Calculated properties

compound  space group  case  method  remark  result
rutile TiO2  -  Ir_{Ti} defect, net spin 3 μB at charge +2 and 2 μB at charge +1  DFT-r2SCAN  depends on the cell's size; the host also self-traps holes; such barriers missed their lab check, and real ones can be far lower  ΔE_b for hole capture, q = +1 (classical, from potential energy curves along the configuration coordinate) 0.01 eV; ΔE_b for h⁺ capture (Marcus), initial charge state +1 0.01 eV
HfZrO4  No. 7  Sr_{Hf}–Vac_{O}, polar orthorhombic phase, Hf and Zr in alternate (001) planes, charge +1, spin 1/2, on the O site with 2 Hf and 1 Zr at a mean 2.11 Å, about C1 symmetry, nucleus: Zr with 7 O at 2.07 to 2.26 Å, 2.07 Å from the atom with the most spin  DFT-HSE06  this charge is never the stable one; the isotropic part is numerically unsure by about 3 MHz; the isotropic part lacks core polarization  ⁹¹Zr isotropic hyperfine coupling constant 6.97 MHz
monoclinic HfO2(-111), bare before 3.1 nm⁻² of HCl was added  -  recoil ejection of HfCl from the surface, kick along the outward normal to the group HfCl as a whole, which has 5 Hf-O bonds to the surface and whose Hf lies 2.47 Å below the highest atom, 1.31 nm² cell at 0 K  DFT-r2SCAN  not checked against measurements  rigid separation energy of neutral HfCl from the surface (no atoms relaxed) 20.14 eV
rearranged form of amorphous InGaZnO4 with OH, then modified (OH replaced by Br: 6.9 per nm²)  -  recoil ejection of InBr from the surface, kick along the outward normal to the group InBr as a whole, which has 3 In-O and 2 In-Br bonds to the surface and whose In lies 1.83 Å below the highest atom, 1.16 nm² cell at 0 K  r²SCAN molecular dynamics  not checked against measurements; a learned potential made the glass  estimated outward kinetic energy E_k retained by InBr2 after ejection by a recoil of 8.896 eV 0.31 eV; estimated outward kinetic energy E_k retained by InBr2 after ejection by a recoil of 9.529 eV 1.21 eV
reaction Ru(hfac)2(CO)2* → Ru(hfac)(CO)2* + hfac* on Ru(0001) precovered with 3.8 NH per nm²  -  1.59 nm² cell, hfac: hexafluoroacetylacetonate  harmonic transition-state theory on RPBE//rev-vdW-DF2  any barrier to entering the layer is left out; DFT didn't follow the whole path; may be too fast, as any rise to the separated fragments isn't counted  log₁₀ of the reaction probability per gas-surface collision at 300 °C, without blocking by the layer -21.4
amorphous SiO2 surface with a coverage of 4.1 OH/nm²  -  etch step (*O)SiF3 + HF(g) + MeOH(g) → *OH + CH3OH(g) + SiF4(g) (HF breaking the last Si-O back bond, with MeOH as the proton's relay; once the site has reacted with 2 HF), at the Si that starts bonded to F at 1.56, F at 1.57, F at 1.57 and O at 1.60 Å, whose 1.60 Å bond breaks, 1.45 nm² cell  r²SCAN+rVV10  one patch of a glass that a learned potential made; one site of one small amorphous model; the surface is metastable, as it has a lower form  highest occupied level of the slab relative to the vacuum level before reaction -8.19 eV; lowest unoccupied level of the slab relative to the vacuum level before reaction -1.76 eV; highest occupied energy level of the slab relative to vacuum after the reaction step and removal of any gaseous product -7.73 eV; lowest unoccupied energy level of the slab relative to vacuum after the reaction step and removal of any gaseous product -1.67 eV
4H-SiC  P63mc  B on Si's site next to a vacancy of C, 4H polytype, charge 0, Cs symmetry, atom: the defect's B, with 3 C as neighbours  DFT-r2SCAN  -  largest eigenvalue of the on-site force-constant matrix (all other atoms held fixed) 23.0 eV/Å²; on-site force constant along the intermediate principal axis (all other atoms fixed) 22.1 eV/Å²; minimum principal value of the onsite force-constant tensor Φ_ii (all other atoms clamped) 14.7 eV/Å²
Ga2O3 (amorphous)  -  O atom (neighbours Ga at 1.79 Å (which has 4 O), Ga at 1.87 Å (5 O), Ga at 1.99 Å (6 O)), defect-free, quenched sample 6, 1 eV broadening, energy scale calibrated to ZnO's measured peak  r²SCAN with a full core hole  not checked against measurements; a learned potential made the glass  oxygen K-edge photoabsorption cross section at peak 1 of 2 1.23 Mb; cross section at the 2nd of 2 maxima in the O K-edge NEXAFS 0.91 Mb
ZrB2  P6/mmm  interstitial Li  optB86b-vdW on r²SCAN geometries  not checked against measurements; may not be converged with the cell's size  dissolution energy of Li, referenced to bulk Li 5.74 eV
WOCl4(ads) → WCl4(ads) + O(ads) on WSi2(112) (tetragonal, Si termination, H precoverage 7.2 nm⁻²)  -  1.24 nm² cell  rev-vdW-DF2  the layer rearranges into a higher form than its reference, and a lower one may exist; DFT didn't follow the whole path  TS W···O distance (bond cleavage) 2.20 Å; imaginary frequency of the transition state (magnitude, rigid slab) 81 cm⁻¹; net Bader charge of the adsorbate at the transition state -1.58 e; zero-point energy contribution to the forward activation barrier -0.02 eV
a 2-atom Co cluster on Mo(110), with half a layer of O in threefold hollows (2×1)  -  lowest form found, including any reaction with the surface  r²SCAN+rVV10  it reacts with the surface, and a lower structure may well be missing  shortest Co-Co internuclear distance in the cluster 2.54 Å; distance to the nearest surface O atom 2.12 Å; net Bader charge of the cluster 0.30 e; sum of the Hirshfeld spin moments of the cluster atoms 4.1 μ_B; cluster–support adhesion energy, E_adh (gas-phase cluster fixed in the adsorbed geometry as reference, positive for binding) 5.51 eV
Cu  No. 225  ordered alloy with As substituting for 1 of 16 Cu atoms, neutral Cu15As cell of symmetry Im-3m  DFT-PBEsol  -  lattice constant a_avg expressed for the parent unit cell 3.592 Å
non-crystalline In-Zn oxide of metal composition In:Zn = 1:5  -  O atom (neighbours Zn at 1.90 Å (which has 4 O), Zn at 1.92 Å (4 O), Zn at 2.00 Å (3 O), Zn at 2.00 Å (4 O); 2.61 Å from the defect) at an O vacancy (charge 0; the missing O was bonded to 4 Zn; nearest metals Zn at 1.6 Å, Zn at 1.7 Å, Zn at 1.8 Å, Zn at 2.5 Å and In at 3.0 Å), 1 eV broadening, energy scale calibrated to ZnO's measured peak  r²SCAN with a full core hole  not checked against measurements; a learned potential made the glass; it may ionize in a larger cell  oxygen K-edge photoabsorption cross section at peak 1 of 3 0.88 Mb; cross section at the 2nd of 3 maxima in the O K-edge NEXAFS 1.10 Mb; peak absorption cross section σ_peak at the oxygen K edge (3rd peak out of 3) 0.37 Mb
m-ZrO2  -  Sc_{Zr}–Sc_{Zr}, in its lowest form at each charge  DFT-HSE06  the pair may not be bound; not checked against measurements  formation energy change ΔE_form at the VBM for defect charge -2 and a -1.5% hydrostatic change in cell volume 20 meV; formation energy change ΔE_form at the VBM for defect charge -2 and a +1.5% hydrostatic change in cell volume 11 meV; change in defect formation energy at -2% biaxial strain in the (001) plane for charge state -2, with the Fermi level at the VBM 224 meV; change in defect formation energy at +2% biaxial strain in the (001) plane for charge state -2, with the Fermi level at the VBM -123 meV; formation energy relative to the unstrained crystal at -1% strain under [100] uniaxial stress, charge -2, Fermi energy at the valence band edge 77 meV; formation energy relative to the unstrained crystal at +1% strain under [100] uniaxial stress, charge -2, Fermi energy at the valence band edge -72 meV
adsorbate-free β-phase Mo2N(001)  -  ordered monolayer of the amine C18H39N (R-NH2 → RNH2*, R = octadecyl), 3.69 molecules per nm², 2 per cell  optB88-vdW on rev-vdW-DF2 geometries  not checked against measurements; r2SCAN+rVV10's magnetism here may be an artefact; noisy by about 0.05 eV  work function of the surface without the monolayer 4.15 eV
rutile GeO2  -  N_{O}–N_{O}, charge -1, spin 1/2, about C1 symmetry, nucleus: O with 3 Ge at 1.86 to 2.00 Å, 2.68 Å from the atom with the most spin  PBEsol on HSE06 geometries  -  a_iso(¹⁷O) -1.39 MHz; uniaxial hyperfine constant b of the oxygen-17 nucleus (A∥ = a + 2b) -2.94 MHz; C_Q(¹⁷O) 7.58 MHz; Voronoi atomic spin population ρ 0.016 electrons
Si-doped AlN (P63mc, 1.39% of Al sites substituted, 6.7×10²⁰ cm⁻³)  -  periodic array of neutral dopants, at the undoped r2SCAN lattice, site symmetry m, no spin-orbit coupling  LAK on r²SCAN geometries  not checked against measurements; another form is close in energy, and other methods may prefer it  total spin moment per impurity 1 μ_B; atom-resolved magnetic moment M(Si) 0.10 μ_B; magnetic moment on the atoms neighboring Si 0.13 μ_B
amorphous In-Ga-Zn oxide (In:Ga:Zn = 5:1:6)  -  In atom (bonded to 5 O; to 6 O without the defect; 2.18 Å from the defect) at an O vacancy (charge +2; the missing O was bonded to 2 In and 2 Zn; nearest metals Zn at 2.1 Å, In at 2.2 Å, In at 2.6 Å, Zn at 2.8 Å and Zn at 3.1 Å)  LAK on r²SCAN geometries  such values missed their lab check, which had only other elements; a learned potential made the glass  C_Q(¹¹⁵In) 90 MHz
hexagonal TaSi2  No. 180  vacancy-mediated rhodium diffusion, on Si's site, paired with a vacancy of Si  RPBE on r²SCAN geometries  the same calculation in r2SCAN missed its lab check  E_a for diffusion at constant c_v 0.64 eV
amorphous Si:H at 10 at.% H concentration (cell composition H12Si108)  -  reaction Si-Si + HCl → Si-Cl + H-Si of one molecule with one Si-Si bond, at one 2.33 Å bond picked for a low transition state, with the attacked Si bonded to 4 Si, and the leaving Si to 4 Si at angles of 89°, 111° and 134° to the bond  transition-state theory on r²SCAN+rVV10  not checked against measurements; a learned potential made the glass; other bonds change too; some cells of the glass have a lower form; may be several orders of magnitude too high; no tunnelling or back reaction  log10 per-bond rate (s⁻¹, equilibrated with 1 bar of gas, 25 °C) 2.9
α-Al2O3  R-3c  Si on Al's site next to Zn on Al's site, charge +1, spin 1/2, about C1 symmetry, nucleus: O with 4 Al at 1.85 to 1.99 Å, 5.92 Å from the atom with the most spin  r²SCAN on HSE06 geometries  -  C_Q(¹⁷O) 2.24 MHz; Voronoi atomic spin population ρ 0.030 electrons
bare TiN(100)  -  band of the antisymmetric Ti-N stretch of N bonded to Mo and five Ti (the lower in wavenumber of 2 such; one mode per cell) at the reacting site after the step MoO2Cl2 → MoO2Cl* + Cl*, 1.2 nm² cell  rev-vdW-DF2  such values missed their lab check in r2SCAN+rVV10; the product may have lower forms  ν̃_harm 522 cm⁻¹
perovskite BaTiO3 with 1 Y for Ti and 1 interstitial H in 8 formula units  -  lowest arrangement found, stress-free, space group P1, pseudocubic axes a ≤ b ≤ c, single domain at 0 K and fixed strain  DFT-PBEsol  the same calculation in r2SCAN+rVV10 missed its lab check; seems to include a switch that may be irreversible; the cell is polar, so this may be a frozen ferroelectric's response  large-signal permittivity along a over ±1 MV/cm 82.6; polarization change ΔP along a under 1 MV/cm applied in the dielectrically stiffer sense 3.93 μC cm⁻²; energy stored per unit volume at 1 MV/cm along a, in the less easily polarised sense 1.88 J/cm³; field-induced polarization along a at 1 MV/cm (softer sense) 10.51 μC cm⁻²; energy storage density (ESD) at 1 MV/cm in the softer of the ±a directions 4.47 J/cm³
splitting of surface-bound CH3CH(CH3)OH into surface-bound CH3CH(CH3)O and H on the rhodium (111) surface already carrying 1.9 cyclopentadienyl ligands per square nanometer  -  1.57 nm² cell  rev-vdW-DF2  -  TS O···H distance (bond cleavage) 1.51 Å; imaginary frequency of the transition state (magnitude, rigid slab) 627 cm⁻¹; net Bader charge of the adsorbate at the transition state -0.31 e; zero-point energy contribution to the forward activation barrier -0.23 eV
amorphous mixed oxide of indium, gallium and zinc in the atomic proportions 2:1:3  -  O atom (bonded to 1 In, 1 Ga and 1 Zn; 3.09 Å from the defect) at an O vacancy holding one H (charge +1; as H on metal; the missing O was bonded to 1 Ga and 3 Zn; nearest metals Zn at 1.8 Å, Zn at 2.0 Å, Zn at 2.3 Å, Ga at 2.9 Å and Zn at 3.4 Å)  DFT-r2SCAN  not checked against measurements; a learned potential made the glass; without the cell's charged background, about 0.2 eV higher per unit of positive charge; with the core hole its sign may differ  initial-state ΔBE(O 1s) vs. the O mean in the defect-free film 0.07 eV; O 1s binding energy shift without final-state effects, relative to the same atom in the absence of the defect -0.03 eV
uncovered InP(110)  -  band of the torsion of CH3 bonded to N (mixed with the skeletal bend at N bonded to two C and In; skeletal bend at In bonded to N and three P; one mode per cell) at the reacting site after the step SiMe3(NMe2) → SiMe3* + NMe2*, 1.5 nm² cell  r²SCAN+rVV10  the product may have lower forms  ν̃_harm 314 cm⁻¹
non-crystalline In-Zn oxide of metal composition In:Zn = 2:1  -  O atom (neighbours In at 2.10 Å (which has 5 O), In at 2.11 Å (3 O), In at 2.29 Å (6 O); 2.41 Å from the defect) at an O vacancy (charge 0; the missing O was bonded to 4 In; nearest metals In at 1.7 Å, In at 2.4 Å, In at 2.5 Å, In at 2.8 Å and Zn at 3.7 Å)  LAK on r²SCAN geometries  such values missed their lab check; a learned potential made the glass; includes a lasting rearrangement of the glass  ¹⁷O quadrupolar coupling constant C_Q 4.98 MHz; quadrupole asymmetry parameter η 0.77
gas-phase dissociative electron attachment e⁻ + NiCl2(tmeda) → NiCl2⁻ + tmeda  -  tmeda: tetramethylethylenediamine  B2GP-PLYP-D3(BJ)//ωB97X-D3(BJ)  not checked against measurements  thermodynamic energy threshold E_thr at 0 K -0.87 eV
amorphous phase of GeS2  -  reaction Ge-S + NH3 → Ge-NH2 + H-S of one molecule with one Ge-S bond, at one 2.42 Å bond picked for a low product, with the attacked Ge bonded to 2 S, and the leaving S to 2 Ge at an angle of 89° to the bond, at the transition state  r²SCAN+rVV10  a learned potential made the glass; the highest of 2 saddles  Bader charge on the attacked Ge atom 1.03 e; atoms-in-molecules (AIM) net charge of the leaving sulfur -0.31 e; Bader charge of the molecule-derived N -1.38 e; Bader charge of the transferred hydrogen 0.01 e
Ni/Ir(110) (single adatom)  -  -  DFT-PBEsol  the same calculation in r2SCAN+rVV10 missed its lab check on metal adatoms  E_ad, free-atom reference (negative for exothermic adsorption) -5.575 eV
gaseous TiMeF2  -  name: difluoro(methyl)titanium  G0W0@ωB97X-D3(BJ)//ωB97X-D3(BJ)  not checked against measurements  electron binding energy of occupied level 7, numbered downward from the highest with degenerate levels taken together 15.0 eV; electron binding energy of occupied level 8, numbered downward from the highest with degenerate levels taken together 15.4 eV; electron binding energy of occupied level 9, numbered downward from the highest with degenerate levels taken together 15.8 eV; electron binding energy of occupied level 10, numbered downward from the highest with degenerate levels taken together 22.0 eV; electron binding energy of occupied level 11, numbered downward from the highest with degenerate levels taken together 35.5 eV
second transition state in the aqueous oxidation of the Si-Si bond of SiH-Si under the dimer of a nine-atom cage cut from Si(100) and capped with H (a cluster model of silicon) by peracetic acid  -  3 further explicit waters, etchant at 1 mol/L, multistep oxidation; at this point: Si-O forms, Si-Si breaks and O-O breaks  B3LYP-D4/C-PCM  -  silicon–silicon separation along the bond to the leaving group 2.446 Å; imaginary frequency magnitude 469 cm⁻¹; Si···O distance for the bond being formed 2.604 Å; ∠(forming bond, bond to LG) 42 degrees